Computed values

- Mg-doped 3C-SiC (F-43m) with 3.12% of the C sites substituted (1.5×10²¹ cm⁻³), periodic array of neutral dopants, at the undoped r2SCAN lattice, lowest competing form, site symmetry 3m: r2SCAN (remark: not checked against measurements) E_rel vs. the preferred configuration of 3m site symmetry 0.11 eV, average distance from Mg to its nearest neighbors 2.369 Å, shortest Mg nearest-neighbor distance 2.240 Å, largest distance from Mg to a nearest neighbor 2.412 Å, Mg off-centering distance 0.69 Å, magnetic moment per impurity atom 2 μ_B